DFT results

With PBEsol, we obtain for Hf₃AlN (hafnium aluminum nitride) [Cmcm, No. 63] a volume of 16.3 A^3/atom.